Simulation summary

DFT (r2SCAN) gives the (112̄0) facet of ordered Zr₀.₅Ti₀.₅C (R3̄m) (4.8 Å film) (remark: doubtful: it includes the strain energy of another functional's geometry) a specific surface energy of 3.6 J/m^2. vdW-DF-C09 gives the (112̄0) facet of intermetallic MgAl₂ (P3̄m1) (4.4 Å film) (remark: doubtful: it includes the strain energy of another functional's geometry) a specific surface energy of 1.1 J/m^2. revPBE predicts that the (112̄0) facet of intermetallic TlIn (R3̄m) (7.0 Å film) has a specific surface energy of 0.2 J/m^2. DFT (PBE) predicts that the (010) facet of lithium strontium germanide (LiSr₂Ge₃) (Pnnm) (5.9 Å film) (remark: doubtful: it includes the strain energy of another functional's geometry) has a specific surface energy of 0.4 J/m^2. DFT (PBEsol) gives the (001) facet of rutile molybdenum dioxide (P4₂/mnm) (8.0 Å film) (remark: doubtful: it includes the strain energy of another functional's geometry) a specific surface energy of 1.1 J/m^2. DFT (r2SCAN) gives the (112̄0) facet of zirconium niobium carbide (Zr₃NbC₄) (R3̄m) (6.6 Å film) (remark: doubtful: it includes the strain energy of another functional's geometry) a specific surface energy of 3.2 J/m^2. PBE+D3(BJ) predicts that the (110) facet of zinc-blende cadmium selenide (10.8 Å film) (remark: doubtful: it includes the strain energy of another functional's geometry) has a specific surface energy of 0.5 J/m^2. DFT (PBEsol) predicts that the (112̄0) facet of intermetallic RuCuAl₄ (R3̄m) (8.2 Å film) has a specific surface energy of 1.5 J/m^2.